Computed values

PBEsol gives ordered Sn$_{0.25}$Ge$_{0.125}$Si$_{0.625}$ (space group P1) an arithmetic mean of the Voigt and Reuss shear moduli of 43.91 GPa, an E$_{Hill}$ of 109.4 GPa, an ω$_{max}$(Γ) of the simulation cell of 451.9 1/cm, an E − E(Amm2 ordering) of 5.802 meV per atom, a Poisson's ratio (Voigt–Reuss–Hill average) of 0.246 and an empirically estimated Vickers hardness of 6.630 GPa.
EAM (force field) gives Ag$_{7}$Ni$_{3}$ (space group C2/m) an arithmetic mean of the Voigt and Reuss shear moduli of 39.42 GPa, an E$_{Hill}$ of 106.4 GPa, a Poisson's ratio (Voigt–Reuss–Hill average) of 0.350, a speed of sound (longitudinal, polycrystalline) of 4.150 km/s, a polycrystalline transverse sound velocity of 1.995 km/s and a Debye temperature from elastic constants of 267.2 K.
PET-OMat-S (machine-learned potential) predicts that Zn3TlFeO6 (space group R3m) has an arithmetic mean of the Voigt and Reuss shear moduli of 42.79 GPa, an E$_{Hill}$ of 115.8 GPa, a C$_{11}$ of 192.3 GPa, a C$_{12}$ of 112.8 GPa, a C$_{13}$ of 91.61 GPa and a C$_{33}$ of 203.9 GPa.
PET-MAD-S 1.6 (machine-learned potential) gives Pd$_{4}$MgSr$_{2}$Sb$_{3}$ (space group P$\bar{4}$m2) an arithmetic mean of the Voigt and Reuss shear moduli of 24.91 GPa, an E$_{Hill}$ of 67.42 GPa, a C$_{11}$ of 118.0 GPa, a C$_{12}$ of 35.91 GPa, a C$_{13}$ of 68.91 GPa and a C$_{33}$ of 114.7 GPa.
MACE-MPA-0 (machine-learned potential) predicts that InNi$_{2}$CoSb (space group P$\bar{6}$m2) has an arithmetic mean of the Voigt and Reuss shear moduli of 54.37 GPa, an E$_{Hill}$ of 142.9 GPa, a C$_{11}$ of 212.3 GPa, a C$_{12}$ of 135.5 GPa, a C$_{13}$ of 60.61 GPa and a C$_{33}$ of 224.8 GPa.
PET-OMAD-S (machine-learned potential) gives Rb$_{4}$HClBr$_{2}$ (space group P2/m) an arithmetic mean of the Voigt and Reuss shear moduli of 7.12 GPa, an E$_{Hill}$ of 18.13 GPa, a Poisson's ratio (Voigt–Reuss–Hill average) of 0.274, a speed of sound (longitudinal, polycrystalline) of 2.705 km/s, a polycrystalline transverse sound velocity of 1.509 km/s and a Debye temperature from elastic constants of 151.9 K.
r2SCAN gives ZnRbCsH$_{4}$ (space group Cmcm) an arithmetic mean of the Voigt and Reuss shear moduli of 10.94 GPa, an E$_{Hill}$ of 26.88 GPa, a Poisson's ratio (Voigt–Reuss–Hill average) of 0.228, a speed of sound (longitudinal, polycrystalline) of 2.816 km/s and a polycrystalline transverse sound velocity of 1.671 km/s.
MACE-MPA-0 (machine-learned potential) predicts that CsLiTlBi (space group R3m) has an arithmetic mean of the Voigt and Reuss shear moduli of 7.25 GPa, an E$_{Hill}$ of 18.76 GPa, a C$_{11}$ of 27.88 GPa, a C$_{12}$ of 12.27 GPa, a C$_{13}$ of 9.46 GPa and a C$_{33}$ of 20.53 GPa.
MACE-MPA-0 (machine-learned potential) predicts that GaNi$_{2}$Co$_{2}$Sb (space group P$\bar{6}$m2) has an arithmetic mean of the Voigt and Reuss shear moduli of 27.47 GPa, an E$_{Hill}$ of 78.27 GPa, a C$_{11}$ of 236.7 GPa, a C$_{12}$ of 203.2 GPa, a C$_{13}$ of 96.09 GPa and a C$_{33}$ of 294.0 GPa.
PBEsol predicts that CdIn2O4 (space group R3m) has an arithmetic mean of the Voigt and Reuss shear moduli of 43.82 GPa, an E$_{Hill}$ of 119.2 GPa, a C$_{11}$ of 212.4 GPa, a C$_{12}$ of 111.5 GPa and a C$_{13}$ of 102.9 GPa.
PET-MAD-S 1.6+D3(BJ) (machine-learned potential) gives C5H5Cl3GaN (space group P21/c) an arithmetic mean of the Voigt and Reuss shear moduli of 4.51 GPa, an E$_{Hill}$ of 11.62 GPa and a Poisson's ratio (Voigt–Reuss–Hill average) of 0.288.
PET-OMat-S (machine-learned potential) predicts that Al$_{4}$NiCoIr$_{2}$ (space group P4mm) has an arithmetic mean of the Voigt and Reuss shear moduli of 101.9 GPa, an E$_{Hill}$ of 260.1 GPa, a C$_{11}$ of 305.8 GPa, a C$_{12}$ of 133.2 GPa, a C$_{13}$ of 146.6 GPa and a C$_{33}$ of 279.8 GPa.
MACE-MPA-0 (machine-learned potential) predicts that Fe$_{3}$As (space group Pm$\bar{3}$m) has an arithmetic mean of the Voigt and Reuss shear moduli of 37.33 GPa, an E$_{Hill}$ of 101.9 GPa, a C$_{11}$ of 141.0 GPa, a C$_{12}$ of 117.3 GPa, a C$_{44}$ of 76.46 GPa and a Poisson's ratio (Voigt–Reuss–Hill average) of 0.364.
MACE-MPA-0 (machine-learned potential) gives ordered HgMnS$_{0.5}$Te$_{1.5}$ (space group Pmmm) an arithmetic mean of the Voigt and Reuss shear moduli of 18.09 GPa, an E$_{Hill}$ of 48.33 GPa, a Poisson's ratio (Voigt–Reuss–Hill average) of 0.336, a speed of sound (longitudinal, polycrystalline) of 3.138 km/s, a polycrystalline transverse sound velocity of 1.559 km/s and a Debye temperature from elastic constants of 176.2 K.
EAM (force field) predicts that Fe$_{12}$Pt$_{3}$Co (space group P4/mmm) (remark: doubtful: it relaxed to a cell whose proportions differ from the given one's by over 8%) has an arithmetic mean of the Voigt and Reuss shear moduli of 88.96 GPa, an E$_{Hill}$ of 235.8 GPa, a C$_{11}$ of 381.3 GPa, a C$_{12}$ of 114.0 GPa, a C$_{13}$ of 190.1 GPa and a C$_{33}$ of 277.2 GPa.
r2SCAN gives cubic K2TiPoO6 (space group Fm-3m, no. 225) an arithmetic mean of the Voigt and Reuss shear moduli of 105.3 GPa, an E$_{Hill}$ of 255.8 GPa, a C$_{11}$ of 313.4 GPa, a C$_{12}$ of 67.70 GPa and a C$_{44}$ of 94.97 GPa.
GFN1-xTB (tight binding) gives AlB4N5 (space group I-4m2) an arithmetic mean of the Voigt and Reuss shear moduli of 222.4 GPa, an E$_{Hill}$ of 534.2 GPa, a C$_{11}$ of 669.8 GPa, a C$_{12}$ of 65.28 GPa and a C$_{13}$ of 165.0 GPa.
MACE-MPA-0 (machine-learned potential) predicts that Al$_{5}$Pd$_{3}$ (space group Pmmm) has an arithmetic mean of the Voigt and Reuss shear moduli of 27.88 GPa, an E$_{Hill}$ of 78.14 GPa, a Poisson's ratio (Voigt–Reuss–Hill average) of 0.401, a speed of sound (longitudinal, polycrystalline) of 5.126 km/s, a polycrystalline transverse sound velocity of 2.082 km/s and a Debye temperature from elastic constants of 286.8 K.
PBEsol predicts that Sc$_{2}$CuInO$_{4}$ (space group P$\bar{6}$m2) has an arithmetic mean of the Voigt and Reuss shear moduli of 52.01 GPa, an E$_{Hill}$ of 138.1 GPa, a C$_{11}$ of 211.9 GPa, a C$_{12}$ of 71.31 GPa, a C$_{13}$ of 79.44 GPa and a C$_{33}$ of 350.2 GPa.
PET-OMat-S (machine-learned potential) predicts that Ru3Ir2PdNi6 (space group Pmm2) has an arithmetic mean of the Voigt and Reuss shear moduli of 99.94 GPa, an E$_{Hill}$ of 261.8 GPa, a Poisson's ratio (Voigt–Reuss–Hill average) of 0.310, a speed of sound (longitudinal, polycrystalline) of 5.376 km/s, a polycrystalline transverse sound velocity of 2.822 km/s and a Debye temperature from elastic constants of 403.4 K.
PET-OMat-S (machine-learned potential) gives Al$_{2}$Ga$_{4}$P$_{3}$As$_{3}$ (space group Pm) an arithmetic mean of the Voigt and Reuss shear moduli of 42.92 GPa, an E$_{Hill}$ of 106.6 GPa, a Poisson's ratio (Voigt–Reuss–Hill average) of 0.242, an empirically estimated Vickers hardness of 6.480 GPa, a speed of sound (longitudinal, polycrystalline) of 5.584 km/s and a polycrystalline transverse sound velocity of 3.256 km/s.
PBEsol gives AuNaTeSe$_{2}$ (space group C2/c) an arithmetic mean of the Voigt and Reuss shear moduli of 6.04 GPa, an E$_{Hill}$ of 16.85 GPa, a Poisson's ratio (Voigt–Reuss–Hill average) of 0.395, a speed of sound (longitudinal, polycrystalline) of 2.321 km/s and a polycrystalline transverse sound velocity of 0.966 km/s.
PET-OMat-S (machine-learned potential) predicts that AlNiNbTa (space group F$\bar{4}$3m) (on the lattice of TaMoNiAl) has an arithmetic mean of the Voigt and Reuss shear moduli of 29.98 GPa, an E$_{Hill}$ of 85.39 GPa, a C$_{11}$ of 214.4 GPa, a C$_{12}$ of 174.2 GPa, a C$_{44}$ of 39.24 GPa and a Poisson's ratio (Voigt–Reuss–Hill average) of 0.424.
PBEsol predicts that Ru3RhNiAl5 (space group P4mm) has an arithmetic mean of the Voigt and Reuss shear moduli of 111.2 GPa, an E$_{Hill}$ of 282.8 GPa, a C$_{11}$ of 324.7 GPa, a C$_{12}$ of 152.0 GPa, a C$_{13}$ of 140.2 GPa and a C$_{33}$ of 347.1 GPa.
SevenNet-l3i5 (machine-learned potential) predicts that YbTlF$_{3}$ (space group Pm$\bar{3}$m) has an arithmetic mean of the Voigt and Reuss shear moduli of 29.50 GPa, an E$_{Hill}$ of 75.24 GPa, a C$_{11}$ of 119.5 GPa, a C$_{12}$ of 23.87 GPa, a C$_{44}$ of 21.14 GPa and a Poisson's ratio (Voigt–Reuss–Hill average) of 0.275.
PET-OMAD-S (machine-learned potential) predicts that CdAl2B6 (space group P6/mmm) has an arithmetic mean of the Voigt and Reuss shear moduli of 65.96 GPa, an E$_{Hill}$ of 177.0 GPa, a C$_{11}$ of 511.6 GPa, a C$_{12}$ of 93.78 GPa, a C$_{13}$ of 34.75 GPa and a C$_{33}$ of 362.1 GPa.
GFN1-xTB (tight binding) predicts that V6C3O (space group R3) has an arithmetic mean of the Voigt and Reuss shear moduli of 66.82 GPa, an E$_{Hill}$ of 175.7 GPa, a C$_{11}$ of 249.2 GPa, a C$_{12}$ of 97.38 GPa, a C$_{13}$ of 129.8 GPa and a C$_{33}$ of 210.9 GPa.
SevenNet-0 (machine-learned potential) predicts that Hg$_{2}$MgTe$_{3}$ (space group Cc) has an arithmetic mean of the Voigt and Reuss shear moduli of 10.43 GPa, an E$_{Hill}$ of 28.42 GPa, a Poisson's ratio (Voigt–Reuss–Hill average) of 0.362, a speed of sound (longitudinal, polycrystalline) of 2.792 km/s, a polycrystalline transverse sound velocity of 1.298 km/s and a Debye temperature from elastic constants of 131.7 K.
PET-OMAD-S (machine-learned potential) predicts that Al$_{2}$SnZnMg (space group I4mm) has an arithmetic mean of the Voigt and Reuss shear moduli of 9.63 GPa, an E$_{Hill}$ of 27.31 GPa, a C$_{11}$ of 77.85 GPa, a C$_{12}$ of 31.55 GPa, a C$_{13}$ of 50.40 GPa and a C$_{33}$ of 83.43 GPa.
HISS gives ordered MnSe$_{0.5}$Te$_{0.5}$ (space group P3m1) (on the lattice of Cd2SeTe) an arithmetic mean of the Voigt and Reuss shear moduli of 15.83 GPa, an E$_{Hill}$ of 41.40 GPa, a C$_{11}$ of 57.93 GPa, a C$_{12}$ of 26.33 GPa, a C$_{13}$ of 22.59 GPa and a C$_{33}$ of 63.79 GPa.
PET-OMat-S+D3(BJ) (machine-learned potential) gives Al$_{3}$Ga$_{3}$As$_{2}$Sb$_{4}$ (space group P3m1) an arithmetic mean of the Voigt and Reuss shear moduli of 29.50 GPa, an E$_{Hill}$ of 75.15 GPa, a C$_{11}$ of 96.90 GPa, a C$_{12}$ of 39.32 GPa, a C$_{13}$ of 26.28 GPa and a C$_{33}$ of 121.1 GPa.
SevenNet-l3i5 (machine-learned potential) predicts that Cu4IrNiAl6 (space group P4mm) has an arithmetic mean of the Voigt and Reuss shear moduli of 22.69 GPa, an E$_{Hill}$ of 63.75 GPa, a C$_{11}$ of 148.9 GPa, a C$_{12}$ of 118.5 GPa, a C$_{13}$ of 116.1 GPa and a C$_{33}$ of 107.9 GPa.